Calculated properties

compound	case	theory	remark	result
amorphous In-Ga-Zn-O (In:Ga:Zn = 1:1:2)	Zn atom (bonded to 4 O; to 5 O without the defect; 2.27 Å from the defect) at an O vacancy (charge 0; the missing O was bonded to 1 In and 3 Zn; nearest metals In at 1.6 Å, Zn at 1.8 Å, Zn at 2.3 Å, Zn at 2.4 Å and Ga at 3.6 Å)	r2SCAN	such values missed their lab check; a learned potential made the glass	⁶⁷Zn C_Q 22.7 MHz; asymmetry parameter η of the electric field gradient tensor 0.18
amorphous SiO2 surface with 4.1 fluorine atoms per square nanometer	etch step (*O)SiF3 + HF(g) → *OH + SiF4(g) (HF breaking the last Si-O back bond; once the site has reacted with 1 HF), reacting Si initially has nearest neighbors F at 1.56, 1.57 and 1.57 Å and O at 1.61 Å and loses its bond to the one at 1.61 Å, 1.45 nm² cell	r2SCAN+rVV10	not checked against measurements; one patch of a glass that a learned potential made; one site of one small amorphous model; the surface is metastable, as it has a lower form	E_ads of the reactant (negative if bound) -0.26 eV; net energy change from isolated reactants to isolated products -0.26 eV; reaction energy from separated reactants to adsorbed products -0.52 eV; desorption energy of the gas-phase product 0.26 eV